Relaxed structures from a DFT study of these cases:
- Hf(NO3)4 adsorbed on a full inhibitor layer of acetic acid (bound by AcOH + OH* → C2H3O2* + H2O; 6.7 per nm²) on amorphous HfO2 with 6.7 OH per nm²
- the reaction Hf(NO3)4 → Hf(NO3)3* + NO3* at a full inhibitor layer of acetic acid (bound by AcOH + OH* → C2H3O2* + H2O; 6.7 per nm²) on amorphous HfO2 with 6.7 OH per nm²
- Hf(NO3)4 adsorbed on a full inhibitor layer of acetic acid (bound by AcOH + OH* → C2H3O2* + H2O; 6.7 per nm²), less one molecule per cell, on amorphous HfO2 with 6.7 OH per nm²
- the reaction O-H* + Hf(NO3)4 → O-Hf(NO3)3* + HNO3 at a full inhibitor layer of acetic acid (bound by AcOH + OH* → C2H3O2* + H2O; 6.7 per nm²), less one molecule per cell, on amorphous HfO2 with 6.7 OH per nm²
- the reaction [C2H3O2]* + Hf(NO3)4 → NO3* + [C2H3O2]Hf(NO3)3* at a full inhibitor layer of acetic acid (bound by AcOH + OH* → C2H3O2* + H2O; 6.7 per nm²), less one molecule per cell, on amorphous HfO2 with 6.7 OH per nm²
- the reaction Hf(NO3)4 → Hf(NO3)3* + NO3* at a full inhibitor layer of acetic acid (bound by AcOH + OH* → C2H3O2* + H2O; 6.7 per nm²), less one molecule per cell, on amorphous HfO2 with 6.7 OH per nm²

They can include metastable forms and reference structures, such as a clean host or a free molecule. Learned potentials proposed many of the starting structures, and made any amorphous part.

A slab (C16H30Hf29N4O83), relaxed in r2SCAN+rVV10 with the first 49 atoms held:
162
Lattice="11.0452 0 0 -0.3012 10.8186 0 0 0 32.5" pbc="T T F"
H 3.936 6.808 6
O 4.147 7.473 6.655
H 0.503 1.544 7.021
H 2.618 3.776 7.005
O 1.034 0.885 7.479
O 1.971 3.436 7.627
H 6.892 8.544 7.691
O 1.544 9.102 7.869
O 9.528 8.735 8.066
Hf 3.057 7.979 8.209
H 4.377 10.627 8.22
O 2.018 6.307 8.3
O 4.565 9.685 8.312
O 6.901 8.257 8.61
Hf -0.088 9.996 8.559
O 10.165 4.413 8.75
Hf 2.333 1.742 8.914
O 4.261 1.958 8.916
Hf 1.026 4.792 8.981
H 6.879 6.044 8.958
O 9.872 0.572 9.287
O 6.962 5.309 9.578
O 7.571 2.533 9.751
Hf 8.725 8.243 9.782
O 1.72 0.124 9.932
Hf 5.617 9.168 10.042
O 1.548 3.061 10.13
Hf 8.717 4.309 10.109
O 3.958 7.954 10.117
Hf 5.618 2.347 10.356
O 9.403 6.454 10.389
O 10.53 9.066 10.431
O 5.564 0.263 10.567
Hf 8.797 1.012 10.78
O 7.66 9.826 10.836
O 0.983 5.385 10.872
O 5.046 4.194 10.951
O 6.887 7.56 10.973
O 9.74 2.813 11.216
Hf 6.206 5.764 11.69
O 1.466 8.172 11.661
Hf 0.733 10.249 11.7
Hf -0.152 6.857 11.828
Hf 0.517 3.438 11.92
O 7.726 4.499 11.956
O 4.279 2.079 12.061
O 6.846 1.814 12.203
Hf 3.387 7.977 12.179
O 5.192 9.052 12.168
O 9.967 0.153 12.208
O 0.991 1.48 12.328
O 4.174 6.11 12.332
O 10.296 5.021 12.573
O 2.81 10.173 12.56
Hf 5.18 0.303 12.672
Hf 4.025 4.002 12.701
O 9.402 8.087 12.788
Hf 7.401 8.682 12.77
O 2.13 3.851 13.297
O 6.776 6.819 13.451
O 6.676 10.451 13.507
Hf 7.376 3.124 13.663
O 5.639 4.122 13.738
O 0.413 9.863 13.696
Hf 10.68 1.021 13.917
O 0.443 6.823 13.898
O 8.752 1.685 14.244
O 10.907 3.079 14.166
O 3.026 8.134 14.224
O 4.282 0.474 14.549
Hf 10.258 5.091 14.539
Hf 2.223 10.065 14.65
O 8.266 4.643 14.793
Hf 10.149 8.598 14.9
O 7.933 8.714 14.864
O 1.486 1.111 15.049
Hf 7.893 0.091 15.237
Hf 1.724 3.102 15.198
O 6.505 1.836 15.303
O 3.528 5.582 15.314
O 9.602 10.541 15.287
Hf 7.437 6.651 15.37
O 9.446 6.729 15.393
Hf 1.904 6.834 15.36
O 0.902 4.951 15.67
O 1.042 8.64 15.812
O 3.657 2.985 15.934
O 5.652 7.768 16.002
O 5.733 9.992 16.115
Hf 4.874 1.331 16.3
O 6.241 5.17 16.555
C 5.48 8.843 16.626
O 3.022 10.471 16.691
H 8.351 3.079 17.022
Hf 3.973 4.827 17.011
O 9.647 8.652 17.113
O 0.969 2.767 17.223
O 8.109 0.451 17.328
C 6.565 4.145 17.258
O 2.565 6.605 17.443
O 7.899 7.271 17.405
O 5.596 3.414 17.621
H 8.583 4.735 17.641
H 0.704 0.127 17.736
C 2.792 0.252 17.726
C 7.95 3.85 17.686
C 8.888 7.969 17.83
O 0.404 6.589 17.922
C 5.003 8.763 18.035
O 6.075 0.909 18.113
O 3.387 1.268 18.124
H 4.14 8.105 18.091
O 2.471 4.055 18.225
H 1.183 9.469 18.232
C 7.275 0.563 18.278
C 1.426 3.319 18.252
C 1.549 6.652 18.319
C 1.24 10.552 18.325
H 4.799 9.728 18.481
H 5.809 8.259 18.575
H 7.925 3.445 18.699
O 4.796 5.815 18.764
C 9.102 7.942 19.317
H 1.456 0.073 19.355
H 10.959 2.444 19.474
C 0.739 3.146 19.561
H 9.311 6.914 19.617
H 9.933 8.581 19.605
H 8.445 10.628 19.622
C 7.762 0.267 19.658
C 1.912 6.804 19.764
H 8.192 8.256 19.831
H 0.357 4.116 19.89
H 2.647 7.599 19.896
C 4.927 5.616 20
H 2.35 5.87 20.123
H 7.807 1.197 20.225
H 6.746 10.449 20.181
H 1.46 2.813 20.308
H 1.021 7.02 20.348
O 4.703 4.479 20.511
H 4.897 7.688 20.521
O 3.75 10.551 20.647
H 6.442 6.879 20.759
C 5.359 6.764 20.862
O 3.678 1.867 20.951
O 6.899 2.99 21.04
N 4.371 0.794 21.104
O 8.496 4.482 21.095
N 7.44 4.071 21.493
O 5.426 0.98 21.797
H 5.142 6.588 21.911
Hf 4.961 3.198 22.173
O 2.819 3.915 22.311
O 6.732 4.65 22.373
N 3.095 4.842 23.148
O 4.348 4.847 23.486
O 2.306 5.633 23.561
O 4.041 2.074 23.851
O 6.126 2.572 23.92
N 5.147 1.963 24.507
O 5.255 1.375 25.532

A slab (C16H30Hf29N4O83), relaxed in r2SCAN+rVV10 with the first 49 atoms held:
162
Lattice="11.0452 0 0 -0.3012 10.8186 0 0 0 32.5" pbc="T T F"
H 3.936 6.808 6
O 4.147 7.473 6.655
H 0.503 1.544 7.021
H 2.618 3.776 7.005
O 1.034 0.885 7.479
O 1.971 3.436 7.627
H 6.892 8.544 7.691
O 1.544 9.102 7.869
O 9.528 8.735 8.066
Hf 3.057 7.979 8.209
H 4.377 10.627 8.22
O 2.018 6.307 8.3
O 4.565 9.685 8.312
O 6.901 8.257 8.61
Hf -0.088 9.996 8.559
O 10.165 4.413 8.75
Hf 2.333 1.742 8.914
O 4.261 1.958 8.916
Hf 1.026 4.792 8.981
H 6.879 6.044 8.958
O 9.872 0.572 9.287
O 6.962 5.309 9.578
O 7.571 2.533 9.751
Hf 8.725 8.243 9.782
O 1.72 0.124 9.932
Hf 5.617 9.168 10.042
O 1.548 3.061 10.13
Hf 8.717 4.309 10.109
O 3.958 7.954 10.117
Hf 5.618 2.347 10.356
O 9.403 6.454 10.389
O 10.53 9.066 10.431
O 5.564 0.263 10.567
Hf 8.797 1.012 10.78
O 7.66 9.826 10.836
O 0.983 5.385 10.872
O 5.046 4.194 10.951
O 6.887 7.56 10.973
O 9.74 2.813 11.216
Hf 6.206 5.764 11.69
O 1.466 8.172 11.661
Hf 0.733 10.249 11.7
Hf -0.152 6.857 11.828
Hf 0.517 3.438 11.92
O 7.726 4.499 11.956
O 4.279 2.079 12.061
O 6.846 1.814 12.203
Hf 3.387 7.977 12.179
O 5.192 9.052 12.168
O 9.967 0.153 12.208
O 0.991 1.48 12.33
O 4.174 6.11 12.333
O 10.296 5.021 12.574
O 2.811 10.173 12.56
Hf 5.179 0.303 12.672
Hf 4.025 4.002 12.701
O 9.402 8.086 12.789
Hf 7.401 8.682 12.769
O 2.13 3.852 13.298
O 6.776 6.819 13.451
O 6.675 10.451 13.508
Hf 7.377 3.124 13.662
O 5.639 4.12 13.74
O 0.413 9.864 13.697
Hf 10.68 1.021 13.918
O 0.442 6.824 13.899
O 8.752 1.686 14.245
O 10.907 3.08 14.168
O 3.027 8.135 14.224
O 4.283 0.472 14.549
Hf 10.258 5.091 14.539
Hf 2.223 10.065 14.651
O 8.266 4.645 14.794
Hf 10.149 8.598 14.9
O 7.933 8.713 14.864
O 1.485 1.111 15.052
Hf 7.893 0.091 15.237
Hf 1.724 3.102 15.199
O 6.505 1.836 15.303
O 3.527 5.581 15.311
O 9.602 10.541 15.288
Hf 7.438 6.652 15.369
O 9.447 6.729 15.396
Hf 1.905 6.834 15.359
O 0.902 4.952 15.672
O 1.043 8.639 15.813
O 3.658 2.983 15.936
O 5.653 7.767 16.005
O 5.734 9.992 16.116
Hf 4.875 1.329 16.299
O 6.241 5.169 16.553
C 5.48 8.843 16.628
O 3.02 10.471 16.691
H 8.357 3.085 17.017
Hf 3.975 4.825 17.009
O 9.647 8.653 17.114
O 0.972 2.77 17.225
O 8.108 0.452 17.327
C 6.566 4.145 17.257
O 2.569 6.605 17.44
O 7.899 7.271 17.407
O 5.598 3.414 17.621
H 8.581 4.739 17.644
H 0.702 0.104 17.71
C 2.79 0.255 17.725
C 7.952 3.851 17.685
C 8.888 7.969 17.831
O 0.408 6.593 17.92
C 5.002 8.763 18.037
O 6.074 0.906 18.115
O 3.388 1.268 18.125
H 4.14 8.103 18.092
O 2.475 4.057 18.228
C 7.274 0.559 18.278
C 1.427 3.325 18.253
C 1.554 6.655 18.316
H 1.194 9.472 18.256
C 1.235 10.558 18.321
H 4.795 9.728 18.481
H 5.809 8.263 18.578
H 7.927 3.441 18.695
O 4.797 5.813 18.763
H 1.433 0.102 19.341
C 9.106 7.939 19.318
H 10.965 2.446 19.479
C 0.731 3.165 19.559
H 9.329 6.913 19.613
H 9.931 8.586 19.606
H 8.443 10.612 19.615
C 7.763 0.256 19.655
C 1.917 6.807 19.761
H 8.195 8.24 19.835
H 0.322 4.134 19.859
H 2.659 7.594 19.894
C 4.934 5.609 19.998
H 2.345 5.868 20.123
H 7.816 1.185 20.224
H 6.744 10.442 20.179
H 1.448 2.866 20.323
H 1.026 7.032 20.343
O 4.714 4.471 20.507
H 4.899 7.677 20.53
O 3.713 10.553 20.647
H 6.451 6.876 20.745
C 5.371 6.755 20.862
O 3.665 1.872 20.955
O 6.913 2.976 21.034
N 4.351 0.794 21.097
O 8.527 4.449 21.106
N 7.461 4.051 21.492
O 5.419 0.971 21.772
H 5.168 6.572 21.912
Hf 4.976 3.189 22.164
O 2.841 3.925 22.327
O 6.751 4.639 22.365
N 3.128 4.823 23.191
O 4.388 4.824 23.504
O 2.342 5.588 23.654
O 4.062 2.064 23.846
O 6.152 2.543 23.898
N 5.172 1.946 24.494
O 5.283 1.36 25.52

A slab (C16H30Hf29N4O83), relaxed in r2SCAN+rVV10 with the first 49 atoms held:
162
Lattice="11.0452 0 0 -0.3012 10.8186 0 0 0 32.5" pbc="T T F"
H 3.936 6.808 6
O 4.147 7.473 6.655
H 0.503 1.544 7.021
H 2.618 3.776 7.005
O 1.034 0.885 7.479
O 1.971 3.436 7.627
H 6.892 8.544 7.691
O 1.544 9.102 7.869
O 9.528 8.735 8.066
Hf 3.057 7.979 8.209
H 4.377 10.627 8.22
O 2.018 6.307 8.3
O 4.565 9.685 8.312
O 6.901 8.257 8.61
Hf -0.088 9.996 8.559
O 10.165 4.413 8.75
Hf 2.333 1.742 8.914
O 4.261 1.958 8.916
Hf 1.026 4.792 8.981
H 6.879 6.044 8.958
O 9.872 0.572 9.287
O 6.962 5.309 9.578
O 7.571 2.533 9.751
Hf 8.725 8.243 9.782
O 1.72 0.124 9.932
Hf 5.617 9.168 10.042
O 1.548 3.061 10.13
Hf 8.717 4.309 10.109
O 3.958 7.954 10.117
Hf 5.618 2.347 10.356
O 9.403 6.454 10.389
O 10.53 9.066 10.431
O 5.564 0.263 10.567
Hf 8.797 1.012 10.78
O 7.66 9.826 10.836
O 0.983 5.385 10.872
O 5.046 4.194 10.951
O 6.887 7.56 10.973
O 9.74 2.813 11.216
Hf 6.206 5.764 11.69
O 1.466 8.172 11.661
Hf 0.733 10.249 11.7
Hf -0.152 6.857 11.828
Hf 0.517 3.438 11.92
O 7.726 4.499 11.956
O 4.279 2.079 12.061
O 6.846 1.814 12.203
Hf 3.387 7.977 12.179
O 5.192 9.052 12.168
O 9.969 0.153 12.206
O 0.992 1.481 12.329
O 4.174 6.111 12.333
O 10.296 5.021 12.574
O 2.811 10.174 12.56
Hf 5.178 0.303 12.672
Hf 4.025 4.003 12.701
O 9.402 8.086 12.789
Hf 7.4 8.682 12.769
O 2.13 3.852 13.299
O 6.775 6.819 13.45
O 6.674 10.45 13.507
Hf 7.374 3.123 13.665
O 5.636 4.12 13.742
O 0.414 9.862 13.696
Hf 10.682 1.022 13.918
O 0.442 6.824 13.899
O 8.752 1.685 14.243
O 10.907 3.079 14.168
O 3.027 8.134 14.223
O 4.284 0.471 14.55
Hf 10.257 5.09 14.54
Hf 2.223 10.065 14.651
O 8.265 4.643 14.794
Hf 10.148 8.597 14.897
O 7.933 8.713 14.863
O 1.487 1.111 15.049
Hf 7.895 0.091 15.235
Hf 1.725 3.103 15.2
O 6.504 1.839 15.301
O 3.526 5.58 15.316
O 9.603 10.541 15.285
Hf 7.436 6.652 15.369
O 9.445 6.728 15.396
Hf 1.904 6.834 15.359
O 0.9 4.952 15.672
O 1.043 8.639 15.813
O 3.659 2.983 15.941
O 5.65 7.772 16.002
O 5.737 9.997 16.121
Hf 4.876 1.329 16.299
O 6.24 5.174 16.555
C 5.479 8.847 16.628
O 3.021 10.471 16.692
H 8.352 3.08 17.036
Hf 3.973 4.827 17.015
O 9.646 8.655 17.113
O 0.971 2.768 17.223
O 8.114 0.464 17.32
C 6.568 4.153 17.262
O 2.559 6.604 17.443
O 7.896 7.275 17.405
O 5.602 3.422 17.63
H 8.588 4.747 17.625
H 0.705 0.109 17.717
C 2.792 0.254 17.727
C 7.954 3.863 17.689
C 8.884 7.975 17.83
O 0.399 6.589 17.93
C 4.999 8.765 18.036
O 6.081 0.915 18.113
O 3.392 1.267 18.126
H 4.122 8.122 18.084
O 2.471 4.056 18.23
C 7.284 0.575 18.275
C 1.424 3.322 18.253
C 1.546 6.653 18.321
H 1.194 9.472 18.252
C 1.239 10.557 18.324
H 4.81 9.731 18.487
H 5.793 8.241 18.574
H 7.933 3.475 18.709
O 4.792 5.819 18.767
H 1.441 0.097 19.346
C 9.094 7.952 19.318
H -0.061 2.413 19.482
C 0.726 3.159 19.557
H 9.302 6.925 19.621
H 9.925 8.591 19.606
H 8.457 10.635 19.608
C 7.785 0.297 19.652
H 0.282 4.119 19.835
C 1.914 6.809 19.765
H 8.183 8.268 19.828
H 2.666 7.59 19.89
C 4.926 5.615 20.002
H 2.333 5.868 20.13
H 7.865 1.241 20.193
H 6.763 10.514 20.206
H 1.446 2.897 20.332
H 1.028 7.046 20.349
O 4.706 4.476 20.51
H 4.885 7.685 20.532
O 3.726 10.554 20.635
H 6.436 6.884 20.763
C 5.354 6.763 20.868
O 3.655 1.867 20.955
O 6.915 2.999 21.038
N 4.353 0.798 21.087
O 8.511 4.492 21.116
N 7.451 4.078 21.502
O 5.427 0.984 21.754
H 5.141 6.58 21.918
Hf 4.97 3.191 22.165
O 2.83 3.919 22.328
O 6.734 4.652 22.379
N 3.113 4.817 23.194
O 4.371 4.814 23.517
O 2.326 5.588 23.646
O 4.06 2.048 23.837
O 6.148 2.54 23.897
N 5.17 1.932 24.487
O 5.282 1.339 25.509

A slab (C16H30Hf28O71), relaxed in r2SCAN+rVV10 with the first 49 atoms held:
145
Lattice="11.0452 0 0 -0.3012 10.8186 0 0 0 30" pbc="T T F"
H 3.936 6.808 6
O 4.147 7.473 6.655
H 0.503 1.544 7.021
H 2.618 3.776 7.005
O 1.034 0.885 7.479
O 1.971 3.436 7.627
H 6.892 8.544 7.691
O 1.544 9.102 7.87
O 9.528 8.735 8.066
Hf 3.057 7.979 8.209
H 4.377 10.627 8.22
O 2.018 6.307 8.3
O 4.565 9.685 8.312
O 6.901 8.257 8.61
Hf -0.088 9.996 8.559
O 10.165 4.413 8.75
Hf 2.333 1.742 8.914
O 4.261 1.958 8.916
Hf 1.026 4.792 8.981
H 6.879 6.044 8.958
O 9.872 0.572 9.287
O 6.962 5.309 9.578
O 7.571 2.533 9.751
Hf 8.725 8.243 9.782
O 1.72 0.124 9.932
Hf 5.617 9.168 10.042
O 1.548 3.061 10.13
Hf 8.717 4.309 10.109
O 3.958 7.954 10.117
Hf 5.618 2.347 10.356
O 9.403 6.454 10.389
O 10.53 9.066 10.431
O 5.564 0.263 10.567
Hf 8.797 1.012 10.78
O 7.66 9.826 10.836
O 0.983 5.385 10.872
O 5.046 4.194 10.951
O 6.887 7.56 10.973
O 9.74 2.813 11.216
Hf 6.206 5.764 11.69
O 1.466 8.172 11.661
Hf 0.733 10.249 11.7
Hf -0.152 6.857 11.828
Hf 0.517 3.438 11.92
O 7.726 4.499 11.956
O 4.279 2.079 12.061
O 6.846 1.814 12.203
Hf 3.387 7.977 12.179
O 5.192 9.052 12.168
O 9.962 0.153 12.21
O 0.987 1.48 12.327
O 4.175 6.109 12.336
O 10.295 5.021 12.568
O 2.807 10.175 12.557
Hf 5.182 0.302 12.672
Hf 4.024 4 12.701
O 9.399 8.084 12.788
Hf 7.401 8.684 12.77
O 2.129 3.857 13.306
O 6.777 6.819 13.453
O 6.676 10.45 13.519
Hf 7.377 3.124 13.663
O 5.634 4.11 13.744
O 0.41 9.863 13.696
Hf 10.674 1.023 13.918
O 0.444 6.823 13.894
O 10.902 3.082 14.161
O 3.03 8.141 14.221
O 8.747 1.686 14.257
O 4.286 0.459 14.548
Hf 10.255 5.094 14.534
Hf 2.221 10.064 14.647
O 8.269 4.644 14.786
Hf 10.153 8.598 14.895
O 7.935 8.716 14.866
O 1.48 1.112 15.042
Hf 1.711 3.105 15.204
Hf 7.886 0.09 15.252
O 6.503 1.819 15.306
O 3.534 5.599 15.348
O 9.597 10.544 15.29
Hf 7.441 6.665 15.37
O 9.45 6.729 15.405
Hf 1.914 6.827 15.357
O 0.887 4.958 15.682
O 1.042 8.632 15.812
O 3.629 2.96 15.948
O 5.662 7.765 16.021
O 5.746 9.986 16.151
Hf 4.857 1.338 16.292
O 6.261 5.19 16.52
C 5.482 8.835 16.65
O 3.009 10.494 16.688
H 8.381 3.092 17.051
Hf 3.953 4.821 17.055
O 9.662 8.684 17.085
O 0.886 2.728 17.21
C 6.579 4.167 17.212
O 8.11 0.479 17.379
O 2.486 6.611 17.444
O 7.909 7.315 17.423
O 5.618 3.417 17.556
H 8.597 4.774 17.596
H 0.681 0.041 17.683
C 2.768 0.235 17.741
C 7.964 3.891 17.67
C 8.864 8.068 17.82
H 4.012 8.192 18.025
C 4.953 8.74 18.045
O 6.042 0.939 18.085
O 3.351 1.232 18.191
C 1.367 3.292 18.221
O 2.389 4.047 18.169
O 0.376 6.545 18.15
H 1.187 9.412 18.207
C 7.261 0.715 18.289
C 1.211 10.497 18.299
C 1.558 6.643 18.409
H 4.835 9.709 18.519
H 5.652 8.108 18.596
H 7.923 3.535 18.7
O 4.763 5.721 18.736
H 1.378 0.015 19.325
C 9.018 8.218 19.309
H -0.022 2.332 19.53
H 9.722 9.014 19.543
C 0.73 3.116 19.558
C 7.723 0.721 19.717
H 9.406 7.277 19.703
H 8.808 0.736 19.781
H 0.261 4.065 19.833
C 2.078 6.799 19.808
H 8.051 8.408 19.776
C 5.086 5.251 19.922
H 2.878 7.538 19.852
H 6.967 6.274 19.96
H 2.504 5.846 20.131
H 7.275 1.564 20.243
H 7.05 10.633 20.202
H 1.504 2.902 20.297
O 4.6 4.252 20.419
H 1.261 7.076 20.471
C 6.122 6.093 20.628
H 5.689 7.07 20.862
H 6.449 5.616 21.549

A slab (C16H30Hf29N4O83), relaxed in r2SCAN+rVV10 with the first 49 atoms held:
162
Lattice="11.0452 0 0 -0.3012 10.8186 0 0 0 32.5" pbc="T T F"
H 3.936 6.808 6
O 4.147 7.473 6.655
H 0.503 1.544 7.021
H 2.618 3.776 7.005
O 1.034 0.885 7.479
O 1.971 3.436 7.627
H 6.892 8.544 7.691
O 1.544 9.102 7.869
O 9.528 8.735 8.066
Hf 3.057 7.979 8.209
H 4.377 10.627 8.22
O 2.018 6.307 8.3
O 4.565 9.685 8.312
O 6.901 8.257 8.61
Hf -0.088 9.996 8.559
O 10.165 4.413 8.75
Hf 2.333 1.742 8.914
O 4.261 1.958 8.916
Hf 1.026 4.792 8.981
H 6.879 6.044 8.958
O 9.872 0.572 9.287
O 6.962 5.309 9.578
O 7.571 2.533 9.751
Hf 8.725 8.243 9.782
O 1.72 0.124 9.932
Hf 5.617 9.168 10.042
O 1.548 3.061 10.13
Hf 8.717 4.309 10.109
O 3.958 7.954 10.117
Hf 5.618 2.347 10.356
O 9.403 6.454 10.389
O 10.53 9.066 10.431
O 5.564 0.263 10.567
Hf 8.797 1.012 10.78
O 7.66 9.826 10.836
O 0.983 5.385 10.872
O 5.046 4.194 10.951
O 6.887 7.56 10.973
O 9.74 2.813 11.216
Hf 6.206 5.764 11.69
O 1.466 8.172 11.661
Hf 0.733 10.249 11.7
Hf -0.152 6.857 11.828
Hf 0.517 3.438 11.92
O 7.726 4.499 11.956
O 4.279 2.079 12.061
O 6.846 1.814 12.203
Hf 3.387 7.977 12.179
O 5.192 9.052 12.168
O 9.983 0.183 12.218
O 0.989 1.503 12.403
O 4.181 6.128 12.372
O 10.31 5 12.63
O 2.802 10.169 12.593
Hf 5.191 0.314 12.672
Hf 3.941 3.977 12.653
O 9.401 8.092 12.776
Hf 7.376 8.674 12.776
O 2.06 4.031 13.124
O 6.807 6.788 13.435
O 6.673 10.449 13.524
Hf 7.345 3.157 13.672
O 0.413 9.901 13.699
O 5.556 4.083 13.772
O 0.476 6.845 13.869
Hf 10.703 1.067 13.977
O 8.743 1.71 14.24
O 3.125 8.117 14.253
O -0.057 3.076 14.528
O 4.233 0.481 14.571
Hf 10.416 5.058 14.579
O 8.369 4.632 14.737
Hf 2.189 10.154 14.675
Hf 10.092 8.582 14.807
O 7.941 8.675 14.848
O 1.493 1.089 15.191
O 9.566 10.516 15.246
Hf 7.879 0.12 15.251
O 6.465 1.817 15.277
Hf 7.515 6.566 15.344
Hf 1.924 6.966 15.309
O 9.546 6.688 15.419
O 1.276 5.031 15.64
O 0.992 8.623 15.731
O 5.71 7.74 15.91
Hf 1.343 2.94 16.13
O 5.704 9.952 16.06
Hf 4.853 1.313 16.284
O 6.362 5.161 16.439
O 3.356 2.683 16.618
C 5.673 8.782 16.599
O 10.436 1.793 16.849
O 2.971 10.465 16.87
O 9.641 8.659 17.046
C 6.583 4.228 17.227
O 2.715 7.203 17.242
H 0.385 10.104 17.347
O 7.937 0.491 17.399
H 8.377 3.152 17.427
O 7.951 7.225 17.387
O 5.643 3.385 17.488
O 10.875 4.11 17.579
H 8.539 4.882 17.766
C 8.849 8.036 17.787
N 10.964 1.476 17.948
C 7.893 4.021 17.886
O 1.173 1.762 18.023
O 4.125 5.72 18.032
C 2.42 10.237 18.019
O 5.849 0.867 18.067
H 1.042 8.675 18.054
C 5.621 8.686 18.09
C 1.028 9.76 18.142
O 1.886 4.248 18.239
C 3.331 6.677 18.214
C 7.097 0.798 18.293
H 5.659 7.649 18.401
C 0.638 4.46 18.459
H 4.749 9.21 18.475
H 6.488 9.199 18.506
Hf 3.886 3.683 18.604
O 10.385 0.974 18.875
H 7.724 3.802 18.941
H 0.638 10.03 19.118
O 3.09 10.361 19.075
C 8.956 8.28 19.27
O 3.657 2.022 19.518
H 9.01 9.354 19.453
C 3.097 7.211 19.58
H 9.896 7.861 19.635
H 2.577 8.158 19.568
C 7.541 1.088 19.688
H 8.505 1.583 19.686
C 0.202 5.098 19.731
H 0.404 6.17 19.67
H 8.13 7.831 19.817
H 10.181 4.95 19.883
O 5.474 4.202 20.049
H 2.525 6.478 20.145
H 4.043 7.301 20.109
H 7.661 0.146 20.229
H 6.785 1.675 20.203
O 3.401 4.547 20.592
H 0.781 4.699 20.564
Hf 3.329 0.707 20.894
C 4.629 4.599 20.918
O 5.014 10.646 21.194
O 0.996 10.753 21.176
O 1.583 2.046 21.422
N 0.753 1.072 21.487
N 4.633 9.446 21.5
O 3.379 9.312 21.586
O 5.426 8.557 21.666
O 10.654 1.182 21.795
O 4.375 2.217 22.134
H 5.148 6.228 22.146
C 5.059 5.142 22.231
H 6.026 4.732 22.512
H 4.314 4.919 22.99
O 3.299 0.678 23.161
N 4.006 1.742 23.277
O 4.295 2.246 24.318

A slab (C16H30Hf28O71), relaxed in r2SCAN+rVV10 with the first 49 atoms held:
145
Lattice="11.0452 0 0 -0.3012 10.8186 0 0 0 30" pbc="T T F"
H 3.936 6.808 6
O 4.147 7.473 6.655
H 0.503 1.544 7.021
H 2.618 3.776 7.005
O 1.034 0.885 7.479
O 1.971 3.436 7.627
H 6.892 8.544 7.691
O 1.544 9.102 7.87
O 9.528 8.735 8.066
Hf 3.057 7.979 8.209
H 4.377 10.627 8.22
O 2.018 6.307 8.3
O 4.565 9.685 8.312
O 6.901 8.257 8.61
Hf -0.088 9.996 8.559
O 10.165 4.413 8.75
Hf 2.333 1.742 8.914
O 4.261 1.958 8.916
Hf 1.026 4.792 8.981
H 6.879 6.044 8.958
O 9.872 0.572 9.287
O 6.962 5.309 9.578
O 7.571 2.533 9.751
Hf 8.725 8.243 9.782
O 1.72 0.124 9.932
Hf 5.617 9.168 10.042
O 1.548 3.061 10.13
Hf 8.717 4.309 10.109
O 3.958 7.954 10.117
Hf 5.618 2.347 10.356
O 9.403 6.454 10.389
O 10.53 9.066 10.431
O 5.564 0.263 10.567
Hf 8.797 1.012 10.78
O 7.66 9.826 10.836
O 0.983 5.385 10.872
O 5.046 4.194 10.951
O 6.887 7.56 10.973
O 9.74 2.813 11.216
Hf 6.206 5.764 11.69
O 1.466 8.172 11.661
Hf 0.733 10.249 11.7
Hf -0.152 6.857 11.828
Hf 0.517 3.438 11.92
O 7.726 4.499 11.956
O 4.279 2.079 12.061
O 6.846 1.814 12.203
Hf 3.387 7.977 12.179
O 5.192 9.052 12.168
O 9.963 0.154 12.211
O 0.989 1.481 12.331
O 4.174 6.108 12.338
O 10.297 5.021 12.57
O 2.808 10.176 12.559
Hf 5.178 0.302 12.674
Hf 4.025 3.999 12.7
O 9.4 8.083 12.788
Hf 7.4 8.681 12.772
O 2.132 3.857 13.304
O 6.771 6.819 13.452
O 6.674 10.45 13.514
Hf 7.378 3.123 13.658
O 5.632 4.102 13.75
O 0.411 9.864 13.698
Hf 10.674 1.022 13.921
O 0.443 6.824 13.896
O 10.901 3.082 14.164
O 3.033 8.142 14.221
O 8.746 1.685 14.262
Hf 10.258 5.096 14.535
O 4.279 0.473 14.552
Hf 2.221 10.067 14.65
O 8.264 4.653 14.767
Hf 10.151 8.594 14.9
O 7.932 8.714 14.863
O 1.475 1.112 15.052
Hf 7.883 0.079 15.248
Hf 1.718 3.105 15.2
O 6.504 1.809 15.308
O 9.597 10.54 15.294
O 3.55 5.6 15.358
Hf 7.434 6.646 15.373
O 9.445 6.727 15.404
Hf 1.921 6.828 15.354
O 0.902 4.956 15.671
O 1.047 8.631 15.812
O 3.63 2.97 15.963
O 5.638 7.755 16.006
O 5.73 9.977 16.135
Hf 4.865 1.347 16.302
O 6.267 5.178 16.571
C 5.474 8.826 16.637
O 3.006 10.506 16.696
H 8.35 3.062 16.774
Hf 3.988 4.83 17.06
O 9.674 8.665 17.104
O 0.941 2.77 17.221
C 6.592 4.126 17.233
O 8.103 0.422 17.38
O 2.484 6.619 17.442
O 7.879 7.343 17.381
C 7.992 3.752 17.541
O 5.606 3.391 17.564
H 8.625 4.637 17.57
H 0.671 0.111 17.657
C 2.76 0.243 17.747
C 8.859 8.039 17.813
O 6.046 0.913 18.098
O 0.346 6.521 18.059
H 4.153 8.054 18.111
C 4.998 8.735 18.052
O 3.354 1.224 18.221
C 1.4 3.32 18.249
H 1.123 9.446 18.153
C 7.261 0.655 18.295
O 2.449 4.041 18.252
C 1.18 10.526 18.275
C 1.513 6.661 18.361
H 8.01 3.262 18.51
H 4.772 9.702 18.488
H 5.821 8.26 18.597
O 4.682 5.717 18.814
H 1.338 0.024 19.307
C 8.991 8.104 19.309
H 10.962 2.391 19.476
C 0.681 3.161 19.549
O 6.745 5.205 19.512
H 9.852 8.702 19.598
C 7.729 0.634 19.721
C 5.655 5.733 19.682
H 9.087 7.087 19.69
H 8.078 8.524 19.738
H 8.785 0.384 19.786
H 0.207 4.118 19.787
C 1.967 6.9 19.77
H 2.606 7.783 19.819
H 2.577 6.055 20.089
H 7.536 1.611 20.17
H 1.395 2.932 20.34
H 6.833 10.729 20.282
H 1.103 7.021 20.42
H 4.931 7.46 20.741
C 5.34 6.473 20.961
H 4.572 5.926 21.514
H 6.232 6.56 21.577
